Si [No. 227], perfect 60° dislocation with an interstitial V at its core,, Burgers vector 1/2⟨110⟩, line along ⟨110⟩, glide plane (111), core structure: glide set, with a 5/7 ring and its core atoms paired along the line, one defect per 15.4 Å of line | r2SCAN (remark: this method missed its lab check) | defect–dislocation interaction energy, attraction counted as positive, Fermi energy 0.21 eV above the valence band edge 0.47 eV | defect–dislocation interaction energy, attraction counted as positive, Fermi energy 0.34 eV above the valence band edge 0.47 eV